CH3CHOH adsorbed on Rh(111) precovered with 1.9 (EtCp) per nm² (1.57 nm² cell) was studied in r2SCAN+rVV10//rev-vdW-DF2 (remark: the same calculation in rev-vdW-DF2 missed its lab check on clean surfaces; the slab's lower magnetic state isn't used; the clean surface's cell may differ in width), where its change in E_ads with respect to the pristine surface (positive = less strongly bound) equals 0.32 eV.
CH3OH adsorbed on Ru(10-15) precovered with 1.8 (EtCp) per nm² (1.69 nm² cell) was studied in RPBE//rev-vdW-DF2 (remark: the same calculation in rev-vdW-DF2 missed its lab check on clean surfaces; the clean surface's cell may differ in width), where its change in E_ads with respect to the pristine surface (positive = less strongly bound) equals 0.45 eV.
Within rev-vdW-DF2, CH2CH2OH adsorbed on Mo(110) precovered with 2.3 acac per nm² (1.75 nm² cell, acac: acetylacetonate) (remark: this method missed its lab check on clean surfaces; the layer has a lower arrangement that the search missed; the clean surface was searched harder than the layer; the clean surface's cell may differ in width) is found to have a change in E_ads with respect to the pristine surface (positive = less strongly bound) of 0.38 eV.
Within r2SCAN+rVV10//rev-vdW-DF2, C₂H₅(ad) on an Ir(111) slab preloaded with 1.9 C5H4Et groups per nm² (1.61 nm² cell) (remark: the same calculation in rev-vdW-DF2 missed its lab check on clean surfaces; the clean surface's cell may differ in width) is found to have a change in E_ads with respect to the pristine surface (positive = less strongly bound) of 0.07 eV.